Simulation summary

We ran r²SCAN ΔSCF on r²SCAN+rVV10 geometries on a Cl atom (in Cl3Hf; bonded to Hf; accepting an H bond from O; one of 3 alike) of the adsorbed product of the step O-H* + HfCl4 → O-HfCl3* + HCl on OH/H<sub>2</sub>O-terminated GaN(0001) (3:1, one adsorbate on each top Ga atom) (surface concentration Γ = 0.95 nm⁻²) (remark: its lab check passed, but had no case like this; the slab has an unscreened polarization field; the surface is metastable, as it has a lower form; the slab's own field lowers the top's lines by roughly 0.2 eV against the substrate's; the product may have lower forms) and found that its Cl 2p3/2 XPS binding energy referred to the vacuum level of the surface before adsorption and calibrated to a single measured peak is 203.38 eV.

We ran r²SCAN on P21/c ZrO<sub>2</sub> with 6.25% of the cations replaced by La, charge-balanced by O vacancies at 1.56% site concentration (Zr<sub>30</sub>La<sub>2</sub>O<sub>63</sub> SQS supercell, one configuration, matched to the polar phase's (111) plane at +3% biaxial strain, own lowest-energy orientation) (remark: not checked against measurements) and found that its tr(ε^S)/3 (static, relative) is 22.8, its static relative permittivity perpendicular to the film plane, strain held fixed, long axis inclined about 55° and twofold axis about 55° to the normal, the normal within the obtuse monoclinic angle is 22.6, its average high-frequency dielectric constant ε<sub>∞</sub> is 4.93, its smallest principal value of ε<sub>r</sub>^S (static) is 19.0, its intermediate principal clamped static permittivity ε^S is 23.4 and its largest principal low-frequency dielectric constant, clamped (fixed strain) is 26.1.

When Al(CH<sub>3</sub>CH(CH<sub>2</sub>)CH<sub>3</sub>)2Cl on Al-terminated Al<sub>3</sub>Ta(110) is calculated with rev-vdW-DF2 (remark: this method missed its lab check; a pose with a barely broken bond is lower; some starts fell apart, so it may be short-lived), the adsorption energy (negative values indicate binding) is -1.76 eV and the formation energy ΔE<sub>f</sub> with respect to solid aluminum and gaseous CH<sub>4</sub>, HCl and H<sub>2</sub> is 2.25 eV.

We ran LDA on SrTiO<sub>3</sub> (perovskite) ((001) layer biaxially strained by -0.5%, I4/mcm space group, pseudocubic a axis no longer than b) (remark: not checked against measurements; functionals disagree on whether it's polar; omits the quantum motion that keeps real SrTiO3 non-polar) and found that its ionic polarization P<sub>ion</sub> (nominal charges) is 0.0 μC/cm2.

We ran r²SCAN+rVV10 on the reaction O-H* + MoCl5 → O-MoCl4* + HCl at a full inhibitor layer of acetylacetone (enol) (bound by Hacac + OH* → C5H7O2* + H2O; 2.8 per nm²), less one molecule per cell, on Cu<sub>2</sub>O(100) with bridging OH at an areal density of 5.6/nm², standing in for copper's native oxide (A = 1.43 nm² per cell) (remark: an unconfirmed saddle) and found that its length of the reacting H–Cl bond in the transition-state structure is 1.37 Å, its length of the reacting Mo–O bond in the transition-state structure is 2.00 Å, its length of the reacting O–H bond in the transition-state structure is 1.59 Å and its length of the reacting Mo–Cl bond in the transition-state structure is 2.67 Å.

When H2O adsorbed on a full inhibitor layer of benzotriazole (bound by benzotriazole + NH2* → C6H4N3* + NH3; 3.4 per nm²) on a-Si<sub>3</sub>N<sub>4</sub> with an areal density of 4.3 per nm² for NH<sub>2</sub> and 4.3 per nm² for NH (supercell area 1.16 nm², p<sub>gas</sub> = 10 Pa) is calculated with transition-state theory on ωB97M-V//r²SCAN+rVV10 (remark: r2SCAN+rVV10 missed its lab check on layers' densities and losses; one patch of a glass that a learned potential made; the slab has a lower form), the log10 θ<sub>eq</sub> of the intact molecule at 250 °C, neglecting reactions is -6.3.

When the reaction TaCl5 → TaCl4* + Cl* at a full inhibitor layer of aniline (bound by aniline → C6H6N* + ½ H2; 2.0 per nm²) on clean (110) surface of tungsten (supercell area 1.48 nm², p<sub>gas</sub> = 10 Pa) is calculated with transition-state theory on rev-vdW-DF2//r²SCAN+rVV10 (remark: not checked against measurements; the inhibitors move aside, over an unknown barrier; with estimated vibrations), the log10 of net reaction events per site per second at 250 °C, disregarding competing reactions is 4.1, the log10 of net reaction events per site per second at 400 °C, disregarding competing reactions is 4.0 and the log10 of net reaction events per site per second at 550 °C, disregarding competing reactions is 4.0.

When wurtzite Al<sub>0.75</sub>Sc<sub>0.25</sub>N alloyed with La at 8.33% of the cation sites (fully relaxed, one Al<sub>32</sub>Sc<sub>12</sub>La<sub>4</sub>N<sub>48</sub> SQS, lowest unconstrained polarization switching pathway found for 48 f.u.) is calculated with r²SCAN+rVV10, the V<sub>TS</sub> per cation is 24.24 Å³, the axial ratio c/a at the transition state is 1.541 and the calculated E<sub>g</sub> (at the transition state) is 2.7 eV.